DFT results

amorphous phase of In-Ga-Zn-O with 5:1:3 cation stoichiometry, metal atom (of those within 4 Å) whose 1s level changes most at interstitial H (charge +1)
functional: LAK ΔSCF on r2SCAN geometries
remark: not checked against measurements; a learned potential made the glass; without the cell's charged background, about 0.2 eV higher per unit of positive charge; some sites aren't minima in HSE06; some sites include a lasting rearrangement of the glass
minimum Zn 2p core-level binding-energy shift over 8 Zn sites (relative to the Zn mean in the defect-free film): -0.19 eV
Zn 2p core-level binding energy shift relative to the Zn average in the defect-free film (maximum over 8 sites where the atom is Zn): 0.32 eV

amorphous Ga-Zn oxide (Ga:Zn = 1:1), Zn atom (with a share of the trapped electrons; neighbours O at 1.92, 2.05 and 2.29 Å; nearest metal Ga at 2.33 Å; 4.18 Å from the defect) at interstitial H (charge -1; as a hydroxyl; nearest metals Zn at 2.4 Å, Zn at 2.4 Å, Zn at 2.5 Å, Zn at 2.6 Å and Ga at 2.7 Å)
functional: r2SCAN ΔSCF
remark: not checked against measurements; a learned potential made the glass; metals trap two of the electrons; includes a lasting rearrangement of the glass; without the cell's charged background, about 0.2 eV higher per unit of positive charge
Zn 2p core-level shift (CLS) from the mean Zn binding energy in the pristine film: -0.09 eV

a-In-Zn-O (cation ratio In:Zn = 1:3), Zn atom (with a share of the trapped electrons; neighbours O at 2.03 and 2.10 Å; H at 1.58 Å; nearest metal Zn at 2.66 Å; 1.28 Å from the defect) at an O vacancy holding one H (charge -1; as H on metal; the missing O was bonded to 1 In and 3 Zn; nearest metals Zn at 1.3 Å, In at 2.0 Å, Zn at 2.1 Å, Zn at 2.3 Å and Zn at 3.1 Å)
functional: LAK ΔSCF on r2SCAN geometries
remark: not checked against measurements; a learned potential made the glass; it may ionize in a larger cell; metals trap two of the electrons, and in HSE06 such forms are almost never as stable as charge +1; without the cell's charged background, about 0.2 eV higher per unit of positive charge
Zn 2p core-level shift (CLS) from the mean Zn binding energy in the pristine film: 0.36 eV

a-Ga-Zn-O (cation ratio Ga:Zn = 1:5), Zn atom (with a share of the trapped electrons; neighbours O at 1.87 and 2.02 Å; nearest metal Zn at 2.44 Å; 3.09 Å from the defect) at interstitial H (charge -1; as a hydroxyl; nearest metals Zn at 2.4 Å, Zn at 2.5 Å, Zn at 2.5 Å, Zn at 2.8 Å and Zn at 3.1 Å)
functional: r2SCAN ΔSCF
remark: not checked against measurements; a learned potential made the glass; it may ionize in a larger cell; metals trap two of the electrons, and in HSE06 such forms are almost never as stable as charge +1; without the cell's charged background, about 0.2 eV higher per unit of positive charge
Zn 2p core-level shift (CLS) from the mean Zn binding energy in the pristine film: -0.45 eV